| Formula | Symmetry | Case | Method | Lowest Γ-point phonon frequency excluding acoustic modes (imaginary reported as negative) [cm^-1] |
|---|---|---|---|---|
| FI5P3Rh3 | P31m | - | LDA | 39.93 |
| LuTaN2O | Pmc21 | - | MACE-MPA-0 (machine-learned potential) | 84.57 |
| hafnium scandium nitride Hf2ScN | P63/mmc | uniaxial strain ∥ [11-20]: +1.2% | PBEsol | 36.83 |
| cadmium zinc selenide Cd3Zn4Se7 | R3m | ε_biax = +2% in the (0001) plane | r2SCAN | 21.89 |
| Sc2CH2 | P-3m1 | ε_biax = -0.5% in the (0001) plane | PBEsol | 222.7 |
| As2BIn2N | P3m1 | - | LDA | 34.99 |
| CaPbTi2O6 | Pmm2 | - | PBEsol | 81.03 |
| intermetallic Hf3FeRh2 | P4/mmm | - | PBEsol | 57.73 |